| Crystal | Case | Functional | Remark | Result |
|---|---|---|---|---|
| fluorine-on-oxygen substitutional defect in amorphous indium-gallium-zinc oxide (In:Ga:Zn molar ratio of 1:4:1) | charge +1, as a fluoride ion, with F bonded to Ga at 1.92 Å, In at 2.46 Å | DFT (r2SCAN) | a learned potential made the glass | largest harmonic vibrational wavenumber with only the defect atoms free to move 381 1/cm; net charge on that F (Bader partitioning) -0.80 e |
| Cl dopant at the O site of amorphous In-Ga-O with cation ratio In:Ga = 1:1 | charge -1, as a chloride ion, with two electrons trapped near it, with Cl bonded to In at 2.53 Å, In at 2.62 Å, Ga at 2.66 Å | DFT (r2SCAN) | a learned potential made the glass; in a larger cell the conduction band may take its electrons; the ion has left its site, so it's more like an interstitial near a neutral vacancy | largest harmonic vibrational wavenumber with only the defect atoms free to move 284 1/cm; net charge on that Cl (Bader partitioning) -0.66 e |
| Cl dopant at the O site of amorphous In-Zn-O with cation ratio In:Zn = 1:1 | charge -1, as a chloride ion, with two electrons trapped near it, with Cl bonded to Zn at 2.33 Å, Zn at 2.38 Å, In at 2.71 Å | DFT (r2SCAN) | a learned potential made the glass; in a larger cell the conduction band may take its electrons | largest harmonic vibrational wavenumber with only the defect atoms free to move 261 1/cm; net charge on that Cl (Bader partitioning) -0.70 e |
| F on O's site in amorphous In-Ga-Zn oxide (In:Ga:Zn = 10:1:1) | charge -1, as a fluoride ion, with two electrons trapped near it, with F bonded to In at 2.15 Å, In at 2.24 Å | DFT (r2SCAN) | a learned potential made the glass; in a larger cell the conduction band may take its electrons | largest harmonic vibrational wavenumber with only the defect atoms free to move 355 1/cm; net charge on that F (Bader partitioning) -0.81 e |
| fluorine-on-oxygen substitutional defect in amorphous indium-gallium-zinc oxide (In:Ga:Zn molar ratio of 1:1:4) | charge -1, as a fluoride ion, with two electrons trapped near it, with F bonded to Zn at 2.00 Å, In at 2.16 Å | DFT (r2SCAN) | a learned potential made the glass | largest harmonic vibrational wavenumber with only the defect atoms free to move 397 1/cm; net charge on that F (Bader partitioning) -0.80 e |
| F on O's site in amorphous In-Zn oxide (In:Zn = 1:5) | charge -1, as a fluoride ion, with two electrons trapped near it, with F bonded to Zn at 2.07 Å, In at 2.24 Å, In at 2.49 Å | DFT (r2SCAN) | a learned potential made the glass; in a larger cell the conduction band may take its electrons | largest harmonic vibrational wavenumber with only the defect atoms free to move 330 1/cm; net charge on that F (Bader partitioning) -0.82 e |
| fluorine-on-oxygen substitutional defect in amorphous indium-gallium-zinc oxide (In:Ga:Zn molar ratio of 2:3:1) | charge +1, as a fluoride ion, with F bonded to Ga at 1.92 Å, In at 2.13 Å | DFT (r2SCAN) | a learned potential made the glass | largest harmonic vibrational wavenumber with only the defect atoms free to move 463 1/cm; net charge on that F (Bader partitioning) -0.79 e |
| fluorine-on-oxygen substitutional defect in amorphous indium-gallium-zinc oxide (In:Ga:Zn molar ratio of 2:1:2) | charge +1, as a fluoride ion, with F bonded to In at 2.15 Å, Zn at 2.21 Å, In at 2.32 Å, In at 2.58 Å | DFT (r2SCAN) | a learned potential made the glass | largest harmonic vibrational wavenumber with only the defect atoms free to move 363 1/cm; net charge on that F (Bader partitioning) -0.81 e |
| F on O's site in amorphous Ga-Zn oxide (Ga:Zn = 1:1) | charge +1, as a fluoride ion, with F bonded to Zn at 2.01 Å, Zn at 2.01 Å, Zn at 2.07 Å | DFT (r2SCAN) | a learned potential made the glass | largest harmonic vibrational wavenumber with only the defect atoms free to move 405 1/cm; net charge on that F (Bader partitioning) -0.79 e |
| F dopant at the O site of amorphous In-Ga-O with cation ratio In:Ga = 3:1 | charge +1, as a fluoride ion, with F bonded to Ga at 1.96 Å, In at 2.21 Å, Ga at 2.30 Å | DFT (r2SCAN) | a learned potential made the glass | largest harmonic vibrational wavenumber with only the defect atoms free to move 394 1/cm; net charge on that F (Bader partitioning) -0.81 e |
| low-density amorphous InGaZnO4 (5.53 g/cm³) with one O atom replaced by Cl | charge +1, as a chloride ion, with Cl bonded to Zn at 2.28 Å, In at 2.65 Å, In at 2.73 Å | DFT (r2SCAN) | a learned potential made the glass; a lower form of another sort isn't counted | largest harmonic vibrational wavenumber with only the defect atoms free to move 303 1/cm; net charge on that Cl (Bader partitioning) -0.66 e |
| N dopant at the O site of amorphous Ga-Zn-O with cation ratio Ga:Zn = 1:2 | charge -1, as a nitride ion, with N bonded to Ga at 1.85 Å, Ga at 1.86 Å, Zn at 1.89 Å | DFT (r2SCAN) | a learned potential made the glass | largest harmonic vibrational wavenumber with only the defect atoms free to move 748 1/cm; net charge on that N (Bader partitioning) -1.57 e |
| Cl dopant at the O site of amorphous Ga-Zn-O with cation ratio Ga:Zn = 1:5 | charge -1, as a chloride ion, with two electrons trapped near it, with Cl bonded to Zn at 2.35 Å, Zn at 2.41 Å | DFT (r2SCAN) | a learned potential made the glass; the ion has left its site, so it's more like an interstitial near a neutral vacancy | largest harmonic vibrational wavenumber with only the defect atoms free to move 277 1/cm; net charge on that Cl (Bader partitioning) -0.69 e |
| N on O's site in amorphous In-Ga-Zn oxide (In:Ga:Zn = 4:2:3) | charge -1, as a nitride ion, with N bonded to Ga at 1.88 Å, Zn at 1.97 Å, Zn at 2.00 Å, In at 2.19 Å | DFT (r2SCAN) | a learned potential made the glass | largest harmonic vibrational wavenumber with only the defect atoms free to move 643 1/cm; net charge on that N (Bader partitioning) -1.58 e |
| F dopant at the O site of amorphous In-Zn-O with cation ratio In:Zn = 2:1 | charge +1, as a fluoride ion, with F bonded to Zn at 1.99 Å, Zn at 2.18 Å, In at 2.29 Å, In at 2.36 Å | DFT (r2SCAN) | a learned potential made the glass | largest harmonic vibrational wavenumber with only the defect atoms free to move 396 1/cm; net charge on that F (Bader partitioning) -0.80 e |
| interstitial F in amorphous In-Ga-Zn oxide (In:Ga:Zn = 2:1:3) | charge -1, as a fluoride ion, with F bonded to Zn at 2.13 Å, In at 2.36 Å, In at 2.45 Å | DFT (r2SCAN) | a learned potential made the glass | largest harmonic vibrational wavenumber with only the defect atoms free to move 282 1/cm; net charge on that F (Bader partitioning) -0.82 e |
| F on O's site in amorphous Ga-Zn oxide (Ga:Zn = 2:1) | charge +1, as a fluoride ion, with F bonded to Ga at 1.85 Å, Zn at 2.23 Å | DFT (r2SCAN) | a learned potential made the glass | largest harmonic vibrational wavenumber with only the defect atoms free to move 491 1/cm; net charge on that F (Bader partitioning) -0.80 e |
| F dopant at the O site of amorphous In-Ga-O with cation ratio In:Ga = 2:1 | charge +1, as a fluoride ion, with F bonded to Ga at 2.00 Å, In at 2.13 Å, In at 2.46 Å | DFT (r2SCAN) | a learned potential made the glass | largest harmonic vibrational wavenumber with only the defect atoms free to move 417 1/cm; net charge on that F (Bader partitioning) -0.79 e |
| amorphous indium gallium oxide (In:Ga = 1:5 in atomic ratio) with interstitial oxygen | charge -2, as an oxide ion, with O bonded to Ga at 1.87 Å, In at 2.12 Å, In at 2.18 Å | DFT (r2SCAN) | a learned potential made the glass | largest harmonic vibrational wavenumber with only the defect atoms free to move 588 1/cm; net charge on that O (Bader partitioning) -1.29 e |
| N_O defect in amorphous Ga2O3 | charge -1, as a nitride ion, with N bonded to Ga at 1.90 Å, Ga at 1.92 Å, Ga at 1.96 Å, Ga at 2.15 Å | DFT (r2SCAN) | a learned potential made the glass | largest harmonic vibrational wavenumber with only the defect atoms free to move 702 1/cm; net charge on that N (Bader partitioning) -1.65 e |
| nitrogen-on-oxygen substitutional defect in amorphous indium-gallium-zinc oxide (In:Ga:Zn molar ratio of 5:1:3) | charge -1, as a nitride ion, with N bonded to Zn at 1.94 Å, Zn at 1.99 Å, In at 2.06 Å, In at 2.13 Å | DFT (r2SCAN) | a learned potential made the glass | largest harmonic vibrational wavenumber with only the defect atoms free to move 663 1/cm; net charge on that N (Bader partitioning) -1.48 e |
| amorphous indium gallium oxide (In:Ga = 1:2 in atomic ratio) with interstitial oxygen | charge -2, as an oxide ion, with O bonded to Ga at 1.88 Å, Ga at 1.92 Å, Ga at 1.92 Å | DFT (r2SCAN) | a learned potential made the glass | largest harmonic vibrational wavenumber with only the defect atoms free to move 626 1/cm; net charge on that O (Bader partitioning) -1.31 e |
| nitrogen-on-oxygen substitutional defect in amorphous indium-gallium-zinc oxide (In:Ga:Zn molar ratio of 1:1:2) | charge -1, as a nitride ion, with N bonded to Ga at 1.91 Å, Ga at 1.92 Å, Zn at 1.98 Å, Zn at 2.02 Å | DFT (r2SCAN) | a learned potential made the glass | largest harmonic vibrational wavenumber with only the defect atoms free to move 640 1/cm; net charge on that N (Bader partitioning) -1.59 e |
| H2O impurity (one molecule, intact or as two OH) in amorphous 5:1:6 In-Ga-Zn oxide | charge 0, as two hydroxyls, with O bonded to Zn at 2.06 Å, In at 2.23 Å, In at 2.42 Å, and O bonded to Zn at 1.93 Å, Zn at 1.98 Å, Zn at 2.13 Å | DFT (r2SCAN) | a learned potential made the glass | largest harmonic vibrational wavenumber with only the defect atoms free to move 3242 1/cm; average Bader charge of those O atoms -1.31 e |
| fluorine-on-oxygen substitutional defect in amorphous indium-gallium-zinc oxide (In:Ga:Zn molar ratio of 3:1:2) | charge +1, as a fluoride ion, with F bonded to In at 2.16 Å, In at 2.32 Å, In at 2.36 Å, In at 2.47 Å | DFT (r2SCAN) | a learned potential made the glass | largest harmonic vibrational wavenumber with only the defect atoms free to move 386 1/cm; net charge on that F (Bader partitioning) -0.81 e |
| F_i defect in amorphous In-Ga-Zn oxide, cation ratio In:Ga:Zn = 4:1:1 | charge -1, as a fluoride ion, with F bonded to In at 2.09 Å, In at 2.13 Å | DFT (r2SCAN) | a learned potential made the glass | largest harmonic vibrational wavenumber with only the defect atoms free to move 458 1/cm; net charge on that F (Bader partitioning) -0.79 e |
| O_i defect in amorphous In-Ga-Zn oxide, cation ratio In:Ga:Zn = 3:2:1 | charge -2, as an oxide ion, with O bonded to Ga at 1.86 Å, In at 2.03 Å, In at 2.11 Å | DFT (r2SCAN) | a learned potential made the glass | largest harmonic vibrational wavenumber with only the defect atoms free to move 697 1/cm; net charge on that O (Bader partitioning) -1.29 e |
| N on O's site in amorphous In-Ga-Zn oxide (In:Ga:Zn = 1:3:2) | charge -1, as a nitride ion, with N bonded to Ga at 1.86 Å, Zn at 1.90 Å, Zn at 2.11 Å, In at 2.14 Å | DFT (r2SCAN) | a learned potential made the glass | largest harmonic vibrational wavenumber with only the defect atoms free to move 688 1/cm; net charge on that N (Bader partitioning) -1.53 e |
| Cl_i defect in amorphous In-Ga-Zn oxide, cation ratio In:Ga:Zn = 1:2:1 | charge -1, as a chloride ion, with Cl bonded to Zn at 2.28 Å, In at 2.94 Å | DFT (r2SCAN) | a learned potential made the glass | largest harmonic vibrational wavenumber with only the defect atoms free to move 256 1/cm; net charge on that Cl (Bader partitioning) -0.69 e |
| nitrogen-on-oxygen substitutional defect in amorphous indium-gallium-zinc oxide (In:Ga:Zn molar ratio of 2:1:1) | charge -1, as a nitride ion, with N bonded to In at 2.06 Å, In at 2.07 Å, In at 2.11 Å, In at 2.51 Å | DFT (r2SCAN) | a learned potential made the glass | largest harmonic vibrational wavenumber with only the defect atoms free to move 698 1/cm; net charge on that N (Bader partitioning) -1.45 e |
| Cl_i in amorphous In2O3 | charge -1, as a chloride ion, with Cl bonded to In at 2.67 Å, In at 2.73 Å, In at 2.75 Å, In at 2.77 Å, In at 2.90 Å | DFT (r2SCAN) | a learned potential made the glass | largest harmonic vibrational wavenumber with only the defect atoms free to move 278 1/cm; net charge on that Cl (Bader partitioning) -0.69 e |
| nitrogen-on-oxygen substitutional defect in amorphous indium-gallium-zinc oxide (In:Ga:Zn molar ratio of 3:1:1) | charge -1, as a nitride ion, with N bonded to Zn at 1.96 Å, In at 2.09 Å, In at 2.09 Å, In at 2.25 Å | DFT (r2SCAN) | a learned potential made the glass | largest harmonic vibrational wavenumber with only the defect atoms free to move 671 1/cm; net charge on that N (Bader partitioning) -1.54 e |